First-principles data

Compound, Space group, Case, Functional, Formation energy [eV per atom]
GaSb1−xAsx (x = 0.244), F-43m, substitutionally disordered alloy, r²SCAN+rVV10, -0.2
SmAgAs2, P4/nmm, -, r²SCAN, -0.9
HfxV1−xO2 (x = 0.875), P21/c, substitutionally disordered alloy, r²SCAN, -3.6
ScZr5N4, C2/m, -, r²SCAN, -1.6